Simulation summary

PET-OMat-S (machine-learned potential) gives ZnBiS [Pnma] a heat of formation of -0.2 eV per atom.